Simulation summary

interstitial C at the coincidence interface of B20 CoSi(001) with Ru(0001), one solute atom per 0.96 nm², matched at 5:15 surface cells, rotated by 11.6°, Ru strained by 2.5% and -1.4% by DFT (r2SCAN) (remark: not checked against measurements; an idealized interface, with no sites tried inside the Ru; the host has moments that may be an artifact; the interface was relaxed in a higher electronic state; the conductor would break within itself first) -> free-surface segregation energy from an interstitial site in bulk CoSi (negative if bound) (solute on the Ru fracture surface) -4.51 eV
zinc-blende GaAs (F-43m), interstitial H next to interstitial H, charge 0, Cs but nearly D2d symmetry, atom: one of the defect's two H, with 1 H as neighbours by DFT (r2SCAN) -> Einstein wavenumber ν̃_E in the stiffest direction with the remaining atoms held fixed 2951 cm^-1, Einstein-oscillator wavenumber ν̃_E for one atom vibrating along its second-stiffest axis in an otherwise rigid lattice 628 cm^-1, Einstein wavenumber along the softest principal axis (all other atoms fixed) 377 cm^-1
a free-standing (211) film of 3 cation layers cut from antipolar orthorhombic (Pbca) ZrO2, indexed on a 10.1 × 5.3 × 5.1 Å cell, bare by r2SCAN+rVV10 (remark: not checked against measurements; the k-mesh can miss a band edge) -> electron affinity (EA) based on the bulk conduction band edge, averaged over the top and bottom surfaces 3.08 eV
S replacing Ni at the Σ5 (210) symmetric tilt boundary about [001] in fluorite-structured NiSi₂, area per solute atom of 1.30 nm² by DFT (PBEsol) (remark: not checked against measurements) -> ΔE_seg for the lowest-energy segregation site, bulk NiSi₂ substitutional reference (negative = attractive) -2.38 eV
methylated amorphous SiO2 (a model of SiOCH), with 2.8 Si-CH3 and 1.4 OH per nm², carrying the product of O-H* + Ru(EtCp)2 → O-Ru(EtCp)* + EtCpH, reaction Ru(EtCp)* + H2 → RuH* + EtCpH, 1.45 nm² supercell, gas pressure 10 Pa by transition-state theory on optB88-vdW//r2SCAN+rVV10 (remark: not checked against measurements; a lower path may exist; a spin crossing wasn't calculated; one patch of a glass that a learned potential made; the precursor's own reaction is doubtful; the slab may have a lower form) -> Arrhenius parameter Ea for the rate constant from the adsorbed state at 250 °C 1.72 eV, log10(k/s⁻¹) from the adsorbed state at 250 °C -3.2, log10 of the forward rate per site in s⁻¹ at 250 °C, ignoring the reverse reaction -10.6
CH3C(CH)OH adsorbed on Rh(111) by rev-vdW-DF2 (remark: this method missed its lab check) -> formation energy relative to CH₄(g), H₂O(g) and H₂(g) 2.34 eV
amorphous InGaZnO4 of low density (5.53 g/cm³), Ga atom (bonded to 4 O; 3.94 Å from the defect) at interstitial H (charge -1; as H on metal; nearest metals Zn at 1.6 Å, Zn at 1.7 Å, Zn at 2.9 Å, Zn at 3.1 Å and In at 3.3 Å) by DFT (r2SCAN) (remark: such values missed their lab check; a learned potential made the glass; usually not the lowest form at this charge) -> ⁷¹Ga quadrupolar coupling constant C_Q 34.0 MHz, electric-field-gradient (EFG) asymmetry η 0.47
the gas-phase reaction GeMe3(NiPr2) → GeHMe3 + iPrN=CMe2 by ωB97M-V//PBE0-D3(BJ) (remark: not checked against measurements) -> one-step enthalpy of the transition state relative to the reactants at 298 K 294.5 kJ mol⁻¹, activation Gibbs energy ΔG‡ at 298 K and 1 bar for a single step 295 kJ mol⁻¹, activation Gibbs energy ΔG‡ at 500 K and 1 bar for a single step 296 kJ mol⁻¹, activation Gibbs energy ΔG‡ at 700 K and 1 bar for a single step 297 kJ mol⁻¹
4H-SiC, aluminum at the silicon position, 4H, hex. Si site, net charge -1, 1E+20 defects/cc, excl. free-carrier scattering by PBEsol (partly with r2SCAN force constants) + T-matrix and Boltzmann transport (remark: the same calculation in r2SCAN missed its lab check on dopants that give free carriers) -> avg. phonon-defect scattering rate (ΔM only, f = 2 THz) 0.00013 ns⁻¹, avg. phonon-defect scattering rate (ΔM only, f = 3 THz) 0.00068 ns⁻¹, avg. phonon-defect scattering rate (ΔM only, f = 4 THz) 0.0023 ns⁻¹, avg. phonon-defect scattering rate (ΔM only, f = 6 THz) 0.016 ns⁻¹, avg. phonon-defect scattering rate (ΔM only, f = 8 THz) 0.10 ns⁻¹, avg. phonon-defect scattering rate (ΔM only, f = 12 THz) 0.36 ns⁻¹
second intermediate in the aqueous cleavage of the Si-Si bond of Si(OH)-Si across the dimer of a nine-atom cage cut from Si(100) and capped with H (a cluster model of silicon) by HF, 3 further explicit waters, etchant at 1 mol/L, associative path; at this point: with the bond broken and a new group on the center by ωB97M-V/SMD//B3LYP-D4 -> IAO charge on the central Si atom 1.13 e, q_IAO(leaving Si) -0.43 e, Si–F Wiberg index for the newly created bond 0.62
molybdenum silicide Mo₃Si (Pm-3n), chlorine at the silicon position by r2SCAN + defect scattering theory (remark: not checked against measurements) -> specific residual resistivity (dilute limit) 7.73 μΩ cm per at.%
SiF₂CH₃* → CH₃* + SiF₂* on Ru(0001) by harmonic transition-state theory on r2SCAN+rVV10//rev-vdW-DF2 (remark: the same calculation in rev-vdW-DF2 missed its lab check on barriers) -> log10 k_fwd (s⁻¹) at 200 °C 9.6, log10 k_fwd (s⁻¹) at 300 °C 10.1, log10 k_fwd (s⁻¹) at 400 °C 10.4, log10 of the reverse rate coefficient in s⁻¹ per surface site at 300 °C, for unit coverages of the reacting species 6.6
uncovered TiN(100) compared with amorphous SiO₂ having an OH density of 4.1 nm⁻², initial uptake of W(CO)6 after the inhibitor (dimethylamino)trimethylsilane (100 Pa; a full layer wherever it stays), under 10 Pa of precursor by transition-state theory on rev-vdW-DF2//r2SCAN+rVV10 (no better than guessing on published processes) (remark: this method missed its lab check on sticking probabilities; first steps on ideal surfaces, not a film's selectivity; one patch of a glass that a learned potential made; the limits are for a further step that takes 1 s or no time; the slab has a lower form; this approach missed its lab check on selectivity; uptake on SiO2 is rough) -> lower end of the estimated range of log10 of the TiN(100) versus SiO₂ uptake-rate ratio at 150 °C 21.9, lower end of the estimated range of log10 of the TiN(100) versus SiO₂ uptake-rate ratio at 250 °C 14.9, log10 of the TiN(100)/SiO₂ uptake rate ratio, upper limit, at 150 °C 27.6, log10 of the TiN(100)/SiO₂ uptake rate ratio, upper limit, at 250 °C 22.7
gas-phase reaction Pb(OtBu)2 → Pb(OH)(OtBu) + Me2C=CH2 by ωB97M(2)//PBE0-D3(BJ) (remark: not checked against measurements) -> ΔrH(298 K) 63.4 kJ mol⁻¹
O-transfer step from adsorbed MoO(CH₂CHCH₂) to the Mo(321) surface, MoO(CH₂CHCH₂)* → Mo(CH₂CHCH₂)* + O* by optB88-vdW//rev-vdW-DF2 (remark: the same calculation in rev-vdW-DF2 missed its lab check) -> activation barrier relative to the adsorbed reactant 0.50 eV
monoclinic HfO2 (P21/c), interstitial H next to interstitial N, net spin 0 μB at charge 0 and 1 μB at charge -1 by DD-r2SCAN (remark: a lower electronic state was found; one charge is never the lowest (negative U); the host also self-traps holes; such values missed their lab check) -> vertical optical emission energy, defect to valence band, charge -1 before capture 1.17 eV
amorphous InGaZnO_x (In/Ga/Zn molar ratio 2/1/2), 12 O atoms (those within 4 Å of the defect) at an O vacancy holding one H (charge +1; as H on metal; the missing O was bonded to 3 In and 1 Zn; nearest metals Zn at 1.8 Å, In at 2.2 Å, In at 2.4 Å, In at 2.6 Å and In at 3.2 Å) by DFT (r2SCAN) (remark: not checked against measurements; a learned potential made the glass; without the cell's charged background, about 0.2 eV higher per unit of positive charge) -> average defect-induced change in the initial-state O 1s binding energy of the same atoms 0.09 eV
Ti(N(CH3)2)3(NH3)Cp adsorbed on N/Ti-terminated TiN(100) by rev-vdW-DF2 -> minimum adsorbate–surface Ti–N distance 2.07 angstrom, nearest-neighbor distance from adsorbate Ti to surface Ti 2.93 angstrom, minimum adsorbate–surface N–Ti distance 2.14 angstrom, largest Ti-N bond length inside the adsorbate 2.54 angstrom, largest C-N bond length inside the adsorbate 1.47 angstrom, d_max(C-C) within the adsorbate 1.43 angstrom
bixbyite In₂O₃ (Ia-3), defect pair of a vacancy on the indium sublattice and nitrogen at the oxygen position, charge +2, C1 symmetry, local vibrational mode: the 3rd highest of 3 found about its light atoms by DFT (r2SCAN) (remark: the defect has a further local mode, which wasn't calculated) -> mode kinetic energy fraction on O at 1.27 Å from the defect's N 0.41, mode kinetic energy fraction on O at 1.25 Å from the defect's N 0.41, fractional contribution of the defect's nitrogen atom to the kinetic energy of the mode 0.18
monoclinic (P21/c) ZrO2 with La on 3.12% of the cation sites and Ta on 3.12% of the cation sites, stress-free, one quasi-random Zr30LaTaO64 cell by DFT (r2SCAN) (remark: not checked against measurements) -> ⟨ε∞⟩ 4.87
wurtzite-structure ZnO with 4.17% cation-site occupancy by titanium and 4.17% charge-compensating metal-site vacancies, fully relaxed, single Zn₄₄Ti₂O₄₈ SQS by hybrid DFT (HSE06) (remark: not checked against measurements) -> κ⊥ (static, perpendicular to c, fixed strain) 8.29, clamped static relative permittivity along the c axis 9.98
B-Nb₂O₅ (C2/c), ruthenium interstitial by DD-RSH-CAM -> shortest Ru–O separation, defect charge +6 1.84 angstrom, shortest Ru–O separation, defect charge +5 1.87 angstrom, shortest Ru–O separation, defect charge +4 1.88 angstrom, shortest Ru–O separation, defect charge +3 1.96 angstrom, shortest Ru–O separation, defect charge +2 2.03 angstrom, shortest Ru–O separation, defect charge +1 2.02 angstrom
gas-phase dissociative electron attachment e⁻ + GaMe2(SiMe3) → GaMe(SiMe3) + CH3⁻ by ωB97M-V//ωB97X-D3(BJ) (remark: not checked against measurements) -> 0 K thermochemical threshold energy 3.07 eV
Ta (Im-3m), randomly placed P atoms on Ta sites, 12.0 per 100 lattice sites by DFT (PBEsol) (remark: the lattice partly rebuilt itself on relaxing) -> typical P–P nearest-neighbor distance 3.48 angstrom, typical separation of P from its nearest Ta neighbour 2.51 angstrom, typical Ta–Ta nearest-neighbor distance 2.73 angstrom
the gas-phase reaction HCHO → CO + H2 by rev-vdW-DF2//PBE0-D3(BJ) (remark: not checked against measurements) -> heat of reaction, ΔH, at 298 K 16.8 kJ mol⁻¹
amorphous InGaZnO_x (In/Ga/Zn molar ratio 5/1/6), O atom (bonded to 2 In and 2 Zn; 2.84 Å from the defect) at interstitial H (charge -1; as H on metal; nearest metals Zn at 1.7 Å, In at 2.0 Å, In at 2.6 Å, Zn at 3.0 Å and Ga at 3.1 Å) by DFT (r2SCAN) (remark: not checked against measurements; a learned potential made the glass; usually not the lowest form at this charge; without the cell's charged background, about 0.2 eV higher per unit of positive charge; with the core hole its sign may differ) -> initial-state oxygen 1s core-electron binding energy minus its mean value in the film without defects -0.07 eV, initial-state oxygen 1s core-electron binding energy minus that of the same atom without the defect -0.13 eV
the gas-phase oxidative addition IrCl(CO)2 + NH3 → IrH(NH2)Cl(CO)2 by r2SCAN-D4//ωB97X-D3(BJ) (remark: the same calculation in ωB97M-V missed its lab check on transition metals' reaction enthalpies) -> reaction enthalpy ΔHr (298 K) -56.0 kJ mol⁻¹
Ca and Ti co-doped wurtzite AlN (8.33% and 8.33% of cation sites, respectively), fully relaxed, single Al₄₀Ca₄Ti₄N₄₈ SQS by r2SCAN+rVV10 (remark: not checked against measurements) -> cell parameter a 3.180 angstrom, c-axis lattice constant 5.020 angstrom
antipolar orthorhombic (Pbca) ZrO2 with Gd on 6.25% of the cation sites and Nb on 6.25% of the cation sites, stress-free, one quasi-random Zr28Gd2Nb2O64 cell by DFT (r2SCAN) (remark: not checked against measurements) -> ΔE relative to the polar Pca2_1 phase -8.6 meV per formula unit
W (Im-3m), In on W's site at the top of the slip by 1/2[11-1] on (112) by RPBE on r2SCAN geometries (remark: not checked against measurements) -> segregation energy at the site closest to the fault plane (negative = bound) -0.938 eV
product complex of the gas-phase reaction Al(CH3CH(CH3)O)(CH3)2 + Si(OCH3)(OSiH3)3 → Al(CH3CH(CH3)O)(CH3O)(CH3) + Si(CH3)(OSiH3)3, singlet; second reactant: a molecular model of a methoxy group; surface modeled: silica by ωB97X-D3(BJ) -> separation of the silicon and carbon atoms between which the reaction forms a bond 1.84 angstrom, Si-C Mayer bond order (bond formed by the reaction) 1.24
Hf₀.₅Zr₀.₅O₂:La,Ta (3.12 and 3.12 cat%, respectively) in the monoclinic P21/c phase, fully relaxed, single Hf₁₅Zr₁₅LaTaO₆₄ SQS by DFT (PBEsol) (remark: not checked against measurements) -> computed energy gap (counting any defect levels) 3.58 eV